Calculated properties

HISS run on CrTl2FI3 (space group Immm) finished: magnetization M = 0.57 μB per atom
r2SCAN meta-GGA run on K2TiF5 (space group Immm), (100) surface, 4.0 Å film finished: magnetization M = 0.12 μB per atom
r2SCAN meta-GGA run on NbVO4 (space group C2/m), (110) slab, 11.0 Å film finished: magnetization M = 0.33 μB per atom
HSE06 hybrid DFT run on Mg2MnI3Br3 (space group P1) finished: magnetization M = 0.56 μB per atom
r2SCAN+SOC run on RuGdSi (space group P4/nmm) finished: magnetization M = 2.55 μB per atom; vs observed: saturation moment per atom = 2.3 μB (CeFeSi type, 4 K, approximate, field-oriented free powder, magnetometry)
DFT-LDA run on MnIr2Al4, (0001) film, about 13 Å thick (on the ordered crystal's own axes), with In for the outermost Al finished: magnetization M = 0.44 μB per atom
r2SCAN meta-GGA run on FeMnSc2CGe2 (space group Cm), (010) slab, 3.7 Å film (remark: doubtful: this method may have relaxed the cell to another structure than the given one) finished: magnetization M = 1.00 μB per atom
r2SCAN meta-GGA run on RhIr2Fe (space group I4/mmm), (100) slab, 5.7 Å film finished: magnetization M = 1.00 μB per atom
HSE06 hybrid DFT run on GaNiCoHf (space group F-43m), (110) slab, 4.2 Å film finished: magnetization M = 0.21 μB per atom
HSE06 hybrid DFT run on Al2FeSc (space group P4/mmm) finished: magnetization M = 0.79 μB per atom
DFT (PBEsol) run on NiCo5 (space group P-62m), (10-10) slab, 11.1 Å film finished: magnetization M = 1.51 μB per atom
WC run on Cr2Ag2SiS6 (space group C2/m), (010) slab, 5.1 Å film (remark: not the ground state) finished: magnetization M = 0.55 μB per atom